First-principles data

With PBE+D3, we obtain for zinc-blende boron phosphide (F-43m, cubic) a mean electron mass of 0.31 electron masses. Measurements on BP (F-43m) find an electron mass of 0.67 m_e (zincblende, 300 K). With PBEsol, we obtain for Al6N5P (Cm, monoclinic) a mean electron mass of 0.27 electron masses. Calculations on ZIS (ZnIn2S4) (I-4, tetragonal) with PBE+D3 yield a mean electron mass of 0.18 electron masses. With revTPSS, we obtain for Pb2SSe (Amm2, orthorhombic) a mean electron mass of 0.16 electron masses.